Q: What does r2SCAN with spin–orbit coupling give for conduction electrons in monoclinic Bi7Ta3O18 [C2/m]?
A: The Seebeck coefficient (1e+18 cm⁻³ doping, 900 K) is -712 μV/K, the Seebeck coefficient (1e+19 cm⁻³ doping, 900 K) is -513 μV/K, the Seebeck coefficient (1e+20 cm⁻³ doping, 900 K) is -315 μV/K and the Seebeck coefficient (1e+21 cm⁻³ doping, 900 K) is -119 μV/K.

Q: What does r2SCAN with spin–orbit coupling give for mobile holes (h⁺) in orthorhombic ZnPd2PtO6 [Cmmm] (remark: The undoped crystal's own electrons and holes change the coefficient by 10 μV/K or more up to 10²⁰ per cm³ at 300 K, up to 10²¹ at 600 K and up to 10²¹ at 900 K, and the second set's often at heavier doping and lower temperature too. Those values hang on the overlap, and on giving electrons and holes the same relaxation time. r2SCAN can close a real gap. HSE06 gives these bands a gap of 0.11 eV)?
A: The Seebeck coefficient (1e+18 cm⁻³ doping, 900 K) is 69 μV/K, the Seebeck coefficient (1e+19 cm⁻³ doping, 900 K) is 70 μV/K, the Seebeck coefficient (1e+20 cm⁻³ doping, 900 K) is 77 μV/K and the Seebeck coefficient (1e+21 cm⁻³ doping, 900 K) is 95 μV/K.

Q: What does HSE06 with spin–orbit coupling give for conduction electrons in ZnSiO3 ilmenite?
A: The Seebeck coefficient (1e+18 cm⁻³ doping, 900 K) is -508 μV/K, the Seebeck coefficient (1e+19 cm⁻³ doping, 900 K) is -312 μV/K and the Seebeck coefficient (1e+20 cm⁻³ doping, 900 K) is -135 μV/K.

Q: What does HSE06 with spin–orbit coupling give for mobile holes (h⁺) in orthorhombic SrCu2SiSe4 [I222]?
A: The Seebeck coefficient (1e+18 cm⁻³ doping, 900 K) is 526 μV/K, the Seebeck coefficient (1e+19 cm⁻³ doping, 900 K) is 330 μV/K and the Seebeck coefficient (1e+20 cm⁻³ doping, 900 K) is 151 μV/K.